Calculated properties

Q: What does rev-vdW-DF2 give for CH₃C(O)₂N on the (111) surface of copper (remark: some starts fell apart, so it may be short-lived)?
A: The shortest C–Cu bond length between adsorbate and surface is 2.25 Å, the shortest N–Cu bond length between adsorbate and surface is 1.90 Å, the shortest O–Cu bond length between adsorbate and surface is 2.03 Å, the d_C–H of the adsorbed species is 1.10 Å, the intra-adsorbate C–C bond length is 1.52 Å and the d_C–N of the adsorbed species is 1.49 Å.